DFT results

## amorphous SiO2 with 2.1 OSiMe3 and 2.1 OH per nm², C atom (in C5H8O2; bonded to 2 C and O) of reacted acetylacetone (enol) (turned into C6H11O2 (with CH3 from the slab, on Si)), coverage 0.69 per nm²
r2SCAN on r2SCAN+rVV10 geometries results
remark: one small patch, and a learned potential made the glass; the surface is metastable, as it has a lower form; other products may be lower
ground-state q_Bader(C): 0.55 e
final-state partial charge on C from Bader analysis, including the charge of the core hole: -0.61 e
Bader electron gain ΔN of the adsorbate in response to core ionization (overestimates the transferred charge): 0.17